First-principles data

DFT-r2SCAN gives rhombohedral Pd2Zn3 [#166] a volume-normalised absorption cross-section of a small spherical particle in water over 400–700 nm of 26 μm²/μm³ and a volume-normalised absorption cross-section of a small spherical particle in water over 700–1350 nm of 3.8 μm²/μm³.